Calculated properties

When Co2Si-type Ni2Ge is calculated with r2SCAN, the calculated density is 9.10 g/cm³, the energy relative to competing phases is 3 meV per atom, the cohesive energy E_c is 4.65 eV atom⁻¹ and the DOS(E_F) is 0.51 per eV per atom. When CrB-type HfAl is calculated with r2SCAN, the calculated density is 9.08 g/cm³, the energy relative to competing phases is 21 meV per atom and the DOS(E_F) is 0.51 per eV per atom. Experiment gives it a density of 9.07 g/cm³ (Bf type, powder, X-ray density from cell). We ran r2SCAN on CaLu2O4 (Pnma) and found that its calculated density is 8.20 g/cm³, its energy relative to competing phases is 32 meV per atom and its cohesive energy E_c is 6.80 eV atom⁻¹. Experiment gives it a density of 8.09 g/cm³ (CaFe2O4 type, single crystal, X-ray diffraction). We ran rev-vdW-DF2 on altaite (PbTe) and found that its calculated density is 8.03 g/cm³ and its energy relative to competing phases is -234 meV per atom. In the lab, it shows a density of 8.16 g/cm³ (given as specific gravity).